CsNd₂CuSe₄ (cesium neodymium copper selenide) (P2/m, monoclinic) by HSE => average volume per atom 29.8 Å³/atom
LaCoAl intermetallic (P4/nmm, tetragonal) by r²SCAN => enthalpy of formation -0.31 eV per atom
CsPd₂AlGe (cesium palladium aluminum germanide) (P4/nmm, tetragonal) by r2SCAN+rVV10 => density ρ 6.55 g/cm^3, E_compound − E_competing phases 95 meV/atom, cohesive energy 4.03 eV per atom, D(EF) 0.56 per eV per atom
Lu15AlTi8O40 (P1) by r2SCANh => average volume per atom 13.7 Å³/atom
HfSnO₃ (hafnium tin oxide) (P2₁/c, monoclinic) by HSE => theoretical smallest direct band-gap energy Eg,dir 3.03 eV, theoretical Eg (with SOC) 2.98 eV, density ρ 7.25 g/cm^3, E_compound − E_competing phases 41 meV/atom
Ag7Bi8As9 (Pm) by r2SCAN+rVV10 => density ρ 8.82 g/cm^3, E_compound − E_competing phases 31 meV/atom, cohesive energy 2.92 eV per atom, D(EF) 0.12 per eV per atom
La2ON (R-3m), (10-14) surface by r²SCAN => surface energy 0.85 J/m2
Sc4GeP2Se (P4/mmm), (001) surface by the study of adsorption in HSE06 (starting from r2SCAN's structures) (remark: on one of two sides that nearly tie) => adsorption energy E_ads of CO calculated with the HSE06 hybrid functional -0.59 eV, difference in adsorption energy (H minus CO) at the HSE06 level 0.64 eV